Simulation summary

Crystal  Space group  Functional  Split-off energy of the conduction edge in HSE06 [eV]  Spin splitting at the conduction edge in HSE06 [meV]  Linear coefficient of the conduction edge's spin splitting in HSE06 [eV Å]  Share of Rashba's pattern in the conduction edge's spins in HSE06 [%]  Share of the conduction edge's spins on one axis in HSE06 [%]  Overall share of the conduction edge's spins on one axis in HSE06 [%]
LuBiB15C11N15H26Te3  P1  HSE06 with spin-orbit coupling  1.799  168  2.08  100  53  53